{"formula": "Mn2AuZn", "sg": "P4/mmm", "case": "-2.25% uniaxial strain along [001]", "xc": "DFT-PBE", "density of states within about 0.4 eV of the Fermi level [states/eV per atom]": 0.684, "largest spin moment on one atom [μB]": 3.596, "energy relative to the unstrained cell [meV/atom]": 1.427, "uniaxial stress, positive in tension [GPa]": -1.246}
{"formula": "SrVP2", "sg": "Cmce", "xc": "vdW-DF-cx", "density of states within about 0.4 eV of the Fermi level [states/eV per atom]": 0.599}
{"formula": "Zr2SeTe3", "sg": "P3m1", "case": "lattice parameters set to Mo2SeTe3 values", "xc": "rev-vdW-DF2", "density of states within about 0.4 eV of the Fermi level [states/eV per atom]": 0.880}
{"formula": "MnCuMg14O16", "sg": "P4/mmm", "case": "-0.8% equibiaxial strain in (001)", "xc": "DFT-PBEsol", "density of states within about 0.4 eV of the Fermi level [states/eV per atom]": 0.111, "spin polarisation near the Fermi level [%]": 44.92, "largest spin moment on one atom [μB]": 4.030}
{"formula": "Ni4CoSi10", "sg": "I4/m", "case": "pressurized to 10 GPa", "xc": "DFT-r2SCAN", "density of states within about 0.4 eV of the Fermi level [states/eV per atom]": 0.163}
{"formula": "NbTa5N6", "sg": "R3", "case": "pressurized to 9 GPa", "xc": "DFT-PBEsol", "density of states within about 0.4 eV of the Fermi level [states/eV per atom]": 0.244}
{"formula": "TiTaNbC3", "sg": "P-3m1", "case": "P-3m1 order with 33% unlike pairs", "xc": "DFT-PBEsol", "density of states within about 0.4 eV of the Fermi level [states/eV per atom]": 0.334}
{"formula": "Zr2TiMoSi8", "sg": "P2", "xc": "DFT-r2SCAN", "density of states within about 0.4 eV of the Fermi level [states/eV per atom]": 0.268}
{"formula": "CrVS4", "sg": "Imma", "case": "at 2 GPa", "xc": "DFT-r2SCAN", "density of states within about 0.4 eV of the Fermi level [states/eV per atom]": 0.463, "spin polarisation near the Fermi level [%]": 31.23, "largest spin moment on one atom [μB]": 2.466}
{"formula": "Zr3Si", "sg": "P42/n", "xc": "DFT-r2SCAN", "density of states within about 0.4 eV of the Fermi level [states/eV per atom]": 0.918}
{"formula": "GeFeH2", "sg": "Cmmm", "xc": "DFT-PBE", "density of states within about 0.4 eV of the Fermi level [states/eV per atom]": 0.539, "largest spin moment on one atom [μB]": 1.882}
{"formula": "Fe4CrB2Si", "sg": "I4/mcm", "case": "pressurized to 10 GPa", "xc": "DFT-PBE", "density of states within about 0.4 eV of the Fermi level [states/eV per atom]": 0.928, "spin polarisation near the Fermi level [%]": -15.89, "largest spin moment on one atom [μB]": 1.171}
{"formula": "Ba2Sr2Sn3Si5", "sg": "Cm", "case": "-3% biaxial strain in the (001) plane, other dimensions held", "xc": "DFT-r2SCAN", "density of states within about 0.4 eV of the Fermi level [states/eV per atom]": 0.166, "mean in-plane stress, positive in tension [GPa]": -4.566}
{"formula": "IrCo2", "sg": "Immm", "case": "+4.5% biaxial strain in the (010) plane", "xc": "revPBE", "density of states within about 0.4 eV of the Fermi level [states/eV per atom]": 1.514, "largest spin moment on one atom [μB]": 1.536}
{"formula": "Ga2Ca", "sg": "P63/mmc", "xc": "optB88-vdW", "density of states within about 0.4 eV of the Fermi level [states/eV per atom]": 0.160, "highest zone-centre vibration of the computed cell [cm⁻¹]": 250.7}
{"formula": "FeLaSe3", "sg": "R3m", "xc": "DFT-PBE", "density of states within about 0.4 eV of the Fermi level [states/eV per atom]": 0.661}